{"compound": "lithium scandium nickel silicide LiScNiSi", "space_group": "F-43m, no. 216", "system": "biaxially strained by -1.2% in the (001) plane", "method": "PET-OMat-S (machine-learned potential)", "volume [Å³/atom]": 13.1}
{"compound": "intermetallic Ti2TaMo3", "space_group": "Cmmm, no. 65", "system": "+2% strain along [100], no Poisson relaxation", "method": "DFT (PBEsol)", "lowest optical phonon at the zone centre (negative if imaginary) [cm⁻¹]": 119.0}
{"compound": "MgGeP2O8", "space_group": "C2/m, no. 12", "system": "ε_[001] = -2%, uniaxial", "method": "r²SCAN+D3(BJ)", "volume [Å³/atom]": 10.1}
{"compound": "calcium tin lead selenide Ca3Sn2PbSe6", "space_group": "C2/m, no. 12", "method": "r²SCAN+SOC", "energy of formation [eV/atom]": -1.39}
{"compound": "intermetallic MgTi2Zn", "space_group": "P4mm, no. 99", "method": "DFT (PBEsol)", "volume [Å³/atom]": 16.9}
{"compound": "TaZn3", "space_group": "Pm-3m", "method": "DFT-LDA", "volume [Å³/atom]": 13.9}
{"compound": "RuPtO4", "space_group": "Cmmm", "method": "SevenNet-0 (machine-learned potential)", "shear modulus (Hill average) [GPa]": 57.71, "Young's modulus (Hill average) [GPa]": 161.0, "Poisson's ratio (Hill average)": 0.395, "longitudinal speed of sound in a polycrystal [km/s]": 6.085, "transverse speed of sound in a polycrystal [km/s]": 2.533, "elastic Debye temperature [K]": 382.6}
{"compound": "Sr4S3Se", "space_group": "Pm-3m", "method": "EV93", "mean electron mass [m_e]": 0.45}